| Compound | Space group | Case | Theory | Result |
|---|---|---|---|---|
| SrSnGeO₅ | C2/c | neutral interstitial hydrogen atom, 32-atom host supercell, chemical potentials taken from the elemental phases | MACE-MPA-0 (machine-learned potential) | defect formation energy 0.0 eV |
| β-Ti₃Au | Pm3̄n | lead substitutional on titanium, 1-in-24 replacement | r2SCAN+SOC | substitution energy E_sub 1.4 eV |